{"compound": "KYNi2Te4", "space_group": "P4mm", "method": "r2SCAN+rVV10, for the best-conducting or the mean polarisation", "lowest plasmon excitation energy (polarization-averaged or polarized along the best-conducting direction) [eV]": 15.82}
{"compound": "LiSb", "space_group": "P4/mmm", "method": "r2SCAN, for the best-conducting or the mean polarisation", "lowest plasmon excitation energy (polarization-averaged or polarized along the best-conducting direction) [eV]": 3.83}
{"compound": "SrSbI", "space_group": "P4/nmm", "method": "r2SCAN+rVV10, for the best-conducting or the mean polarisation", "lowest plasmon excitation energy (polarization-averaged or polarized along the best-conducting direction) [eV]": 2.48}
{"compound": "K2SnBi", "space_group": "P4/mmm", "method": "r2SCAN+rVV10, for the best-conducting or the mean polarisation", "lowest plasmon excitation energy (polarization-averaged or polarized along the best-conducting direction) [eV]": 3.84}
{"compound": "Au2ZrAl", "space_group": "Fm-3m", "method": "r2SCAN, for the best-conducting or the mean polarisation", "remark": "above a zero of ε1 at 1.03 eV that is too damped to count", "lowest plasmon excitation energy (polarization-averaged or polarized along the best-conducting direction) [eV]": 13.04}
{"compound": "Li2BaCu2Si2", "space_group": "R-3m", "system": "wavelength: 633, thickness: 10", "method": "r2SCAN, for the best-conducting or the mean polarisation", "lowest plasmon excitation energy (polarization-averaged or polarized along the best-conducting direction) [eV]": 2.58}
{"compound": "ScSe2S", "space_group": "Cmcm", "method": "r2SCAN, for the best-conducting or the mean polarisation", "lowest plasmon excitation energy (polarization-averaged or polarized along the best-conducting direction) [eV]": 19.67}
{"compound": "BaNb4O6", "space_group": "P4/mmm", "method": "r2SCAN, for the best-conducting or the mean polarisation", "lowest plasmon excitation energy (polarization-averaged or polarized along the best-conducting direction) [eV]": 13.40}
{"compound": "LuAlB4", "space_group": "Pbam", "method": "r2SCAN, for the best-conducting or the mean polarisation", "remark": "above a zero of ε1 at 3.90 eV that is too damped to count", "lowest plasmon excitation energy (polarization-averaged or polarized along the best-conducting direction) [eV]": 20.36}
{"compound": "CaCu2Al3", "space_group": "P6/mmm", "method": "r2SCAN, for the best-conducting or the mean polarisation", "remark": "above a zero of ε1 at 1.02 eV that is too damped to count", "lowest plasmon excitation energy (polarization-averaged or polarized along the best-conducting direction) [eV]": 14.65}
{"compound": "6R-tantalum disulfide", "space_group": "R3m", "method": "r2SCAN, for the best-conducting or the mean polarisation", "remark": "above a zero of ε1 at 1.39 eV that is too damped to count", "lowest plasmon excitation energy (polarization-averaged or polarized along the best-conducting direction) [eV]": 22.14}
{"compound": "PbNbS2", "space_group": "P63/mmc", "method": "r2SCAN, for the best-conducting or the mean polarisation", "lowest plasmon excitation energy (polarization-averaged or polarized along the best-conducting direction) [eV]": 8.91}
{"compound": "SrPdHg2", "space_group": "Cmcm", "method": "r2SCAN, for the best-conducting or the mean polarisation", "lowest plasmon excitation energy (polarization-averaged or polarized along the best-conducting direction) [eV]": 9.36}
{"compound": "CaMg6ZrB4", "space_group": "P3m1", "system": "wavelength: 800, thickness: 10", "method": "PBEsol, for the best-conducting or the mean polarisation", "lowest plasmon excitation energy (polarization-averaged or polarized along the best-conducting direction) [eV]": 6.37}
{"compound": "Na7InS3", "space_group": "P-3m1", "method": "r2SCAN+rVV10, for the best-conducting or the mean polarisation", "lowest plasmon excitation energy (polarization-averaged or polarized along the best-conducting direction) [eV]": 1.05}
{"compound": "α-LiBi", "method": "r2SCAN+rVV10, for the best-conducting or the mean polarisation", "lowest plasmon excitation energy (polarization-averaged or polarized along the best-conducting direction) [eV]": 4.04}
{"compound": "SrPt2Al2", "space_group": "I4/mmm", "method": "r2SCAN, for the best-conducting or the mean polarisation", "lowest plasmon excitation energy (polarization-averaged or polarized along the best-conducting direction) [eV]": 13.86}
{"compound": "LiBeB", "space_group": "Pnma", "method": "r2SCAN, for the best-conducting or the mean polarisation", "remark": "above a zero of ε1 at 0.86 eV that is too damped to count", "lowest plasmon excitation energy (polarization-averaged or polarized along the best-conducting direction) [eV]": 16.99}
{"compound": "ordered Pd2Ga0.5Al2.5", "space_group": "P-3m1", "method": "r2SCAN, for the best-conducting or the mean polarisation", "remark": "above a zero of ε1 at 2.92 eV that is too damped to count", "lowest plasmon excitation energy (polarization-averaged or polarized along the best-conducting direction) [eV]": 16.72}
{"compound": "Mg6HfAlB4", "space_group": "P-6m2", "method": "r2SCAN, for the best-conducting or the mean polarisation", "lowest plasmon excitation energy (polarization-averaged or polarized along the best-conducting direction) [eV]": 7.24}
{"compound": "CaPtSi", "space_group": "Pnma", "method": "r2SCAN+rVV10, for the best-conducting or the mean polarisation", "lowest plasmon excitation energy (polarization-averaged or polarized along the best-conducting direction) [eV]": 15.65}
{"compound": "NaSb", "space_group": "P4/mmm", "method": "r2SCAN, for the best-conducting or the mean polarisation", "lowest plasmon excitation energy (polarization-averaged or polarized along the best-conducting direction) [eV]": 3.67}
{"compound": "MgPdAl", "space_group": "P-62m", "method": "r2SCAN, for the best-conducting or the mean polarisation", "lowest plasmon excitation energy (polarization-averaged or polarized along the best-conducting direction) [eV]": 14.84}
{"compound": "antimony arsenide", "space_group": "R3m", "method": "r2SCAN+rVV10, for the best-conducting or the mean polarisation", "lowest plasmon excitation energy (polarization-averaged or polarized along the best-conducting direction) [eV]": 17.28}
{"compound": "MgRhSi", "space_group": "Pnma", "method": "r2SCAN, for the best-conducting or the mean polarisation", "lowest plasmon excitation energy (polarization-averaged or polarized along the best-conducting direction) [eV]": 18.59}
{"compound": "LiPt2Ga", "space_group": "Fm-3m", "method": "r2SCAN, for the best-conducting or the mean polarisation", "remark": "above a zero of ε1 at 6.45 eV that is too damped to count", "lowest plasmon excitation energy (polarization-averaged or polarized along the best-conducting direction) [eV]": 18.03}
{"compound": "LiCa2Si3", "space_group": "Fmmm", "method": "r2SCAN, for the best-conducting or the mean polarisation", "lowest plasmon excitation energy (polarization-averaged or polarized along the best-conducting direction) [eV]": 13.67}
{"compound": "BaIn4Sn4", "space_group": "I4/mmm", "method": "r2SCAN+rVV10, for the best-conducting or the mean polarisation", "remark": "above a zero of ε1 at 0.55 eV that is too damped to count", "lowest plasmon excitation energy (polarization-averaged or polarized along the best-conducting direction) [eV]": 11.55}
{"compound": "Sn2SbTe2", "space_group": "I4/m", "method": "r2SCAN, for the best-conducting or the mean polarisation", "remark": "above a zero of ε1 at 0.12 eV that is too damped to count", "lowest plasmon excitation energy (polarization-averaged or polarized along the best-conducting direction) [eV]": 15.03}
{"compound": "BiSbTe", "space_group": "P4/nmm", "method": "r2SCAN+rVV10, for the best-conducting or the mean polarisation", "remark": "above a zero of ε1 at 0.53 eV that is too damped to count", "lowest plasmon excitation energy (polarization-averaged or polarized along the best-conducting direction) [eV]": 15.97}
{"compound": "NaPtB", "space_group": "Pbam", "method": "r2SCAN, for the best-conducting or the mean polarisation", "lowest plasmon excitation energy (polarization-averaged or polarized along the best-conducting direction) [eV]": 16.70}
{"compound": "SrGaAl", "space_group": "Pnma", "method": "r2SCAN, for the best-conducting or the mean polarisation", "lowest plasmon excitation energy (polarization-averaged or polarized along the best-conducting direction) [eV]": 12.29}